Formula  Space group  Case  Functional  Result
magnesium-doped GaAs containing 30 mol% AlAs, with a dopant concentration of 10^16.5 cm⁻³, grown at 800 °C and anion share 0.05  -  -  VASP (PBEsol with hybrid band edges)  log₁₀ of the valence-band hole concentration in cm⁻³ 16.49; log₁₀ of the concentration of compensating charges in cm⁻³ 12.57; chemical-potential supersaturation -0.634 eV
tetragonal LuSbTe  P4/nmm, #129  (0 0 1) slab  r2SCAN+rVV10  work function 5.59 eV
AgZn (B₂) system at a degree of Zn richness of 0.49  -  -  VASP (PBEsol)  relative surface area of {100} faces 13.8 %; area fraction of the dominant facets 79.8 %; work-function spread across facets 131 meV; avg. surface stress 2.17 N/m
monoclinic TiInSBr₅  P2₁, #4  -  r2SCAN+rVV10  atomic volume 28.6 Å³ per atom
OV (q = 0) in zinc-blende SiC with Ge and C on the cap and back sites, respectively, and strain components (−0.1%, −1.5%, +2%)  -  -  VASP (PBE)  spin-Hamiltonian parameter D 2185 MHz; rhombic zero-field splitting 390 MHz; Fermi contact hyperfine coupling a of ¹³C at C1 43.3 MHz; ¹³C hyperfine dipole–dipole term b at the C1 position 28.6 MHz
hexagonal ZnCu₄Ir  P6̄, #174  -  r²SCAN  total magnetic moment per atom 0.00 μB per atom
hexagonal CeHTe  P6₃/mmc, #194  -  r2SCAN+rVV10  mass density 6.81 g/cm3; crystal binding energy relative to isolated atoms 4.39 eV atom⁻¹
SiO₂ with the LAU topology at 205 K and 2 bar  -  pure krypton gas  VASP (rev-vdW-DF2)  barrier to molecular transport through the crystal 7.20 RT; log10 of the zero-pressure isotherm slope (Henry constant) in mmol/(g bar) 2.75